At the G0W0@r2SCAN level, X2-Lu2SiO5 [C2/c] shows an energy difference between the lowest direct and fundamental quasiparticle gaps (G₀W₀, r²SCAN starting point) of 0.00 eV.